Compound; Case; Method; Energy relative to the main interface site (in place of P, in the interior of InP) [eV]; Energy relative to the main interface site (in place of As, in the first atomic layer of In0.5Al0.5As) [eV]; Energy relative to the main interface site (in place of As, in the interior of In0.5Al0.5As) [eV]
C in place of As or P at the interface of In0.5Al0.5As on InP(001); 1.43×10¹⁴ per cm²; DFT-HSE06; 0.31; 0.00; -0.20